compound; theory; remark; result
hexagonal SrTa4O11(11-20) covered by hexagonal GaS(0001); r²SCAN+rVV10; -; shortest interatomic distance across the interface 2.78 Å
cubic CdSe(100)/cubic InAs(100) heterojunction, coincidence cell 3; r²SCAN+rVV10 with dielectric-dependent hybrid r²SCAN band edges; -; valence band offset ΔE_v (positive if lower in the substrate) -0.75 eV
cubic CdSe(110) covered by hexagonal Cr2AlC(0001); r²SCAN+rVV10; this method failed a lab check: work of separation; W_sep 2.44 J m-2
Ag(001)/C-terminated Ti3AlC(001); r²SCAN+rVV10; -; "W_sep 1.99 J m-2; work of adhesion (lesser of the work of separation and twice the metal surface energy) 1.99 J m-2; wetting angle 58 °; interlayer distance at the interface 2.11 Å"
I4/m Nb5Se4(100) on I-42d CuInS2(101); r²SCAN+rVV10 with HSE06 band edges; this method failed a lab check: a barrier's change between two metals on one substrate; "n-SBH 0.54 eV; p-SBH 0.65 eV"
Mg0.6P0.4O1.6/monolayer WS2; r²SCAN with hybrid band edges; "a learned potential made the glass; this method failed its lab check"; "electron barrier height 3.251 eV; hole barrier height 3.06 eV"
Cmcm ZrSi2(001) on Ia-3 Gd2O3(110); r²SCAN+rVV10 with HSE06 band edges; "this method failed a lab check: a barrier's change between two metals on one substrate; 4f levels left out"; "n-SBH 1.57 eV; p-SBH 3.82 eV"
hexagonal MoS2(0001) covered by orthorhombic Al4CO4(010); r²SCAN+rVV10; -; "W_sep 0.25 J m-2; shortest interatomic distance across the interface 2.94 Å; interfacial dipole shift -0.21 eV"
rock-salt KF(100) covered by tetragonal Pb2ZrTiO6(110) [perovskite (100)]; r²SCAN+rVV10; -; "W_sep 0.78 J m-2; shortest interatomic distance across the interface 2.11 Å; interfacial dipole shift 3.19 eV"
Pm-3m PdCu3(100) on Fm-3m CaO(100); r²SCAN+rVV10; -; "shortest interatomic distance across the interface 2.04 Å; interfacial dipole shift 2.20 eV"
crystalline Zr3ScC4 on top of HfO2, with 7 interfacial O atoms per nm²; r2SCAN; a learned potential made the glass; Φ_m of the separated electrode 5.186 eV
hexagonal La(0001) covered by orthorhombic Ag3Sn(001); r²SCAN+rVV10; -; "W_sep 2.10 J m-2; shortest interatomic distance across the interface 2.99 Å; work function of the film minus that of the substrate 1.08 eV"
P4/mmm NbRu(101) on Pm-3m Ca3PN(100); r²SCAN+rVV10; this method failed a lab check: work of separation; W_sep 2.39 J m-2
wolframite InNbO4(010)/cubic HfO2(110) heterojunction; r²SCAN+rVV10 with HSE06 band edges; -; "valence band offset ΔE_v (positive if lower in the substrate) -0.95 eV; conduction band offset ΔE_c (positive if lower in the substrate) -1.51 eV"
FeB4/6H-SiC(000-1); r²SCAN with HSE06 band edges; this method failed its lab check; "n-SBH 1.10 eV; p-SBH 1.80 eV"
La3Sn7/Si(110); r2SCAN; -; interface energy per unit area 0.51 J m-2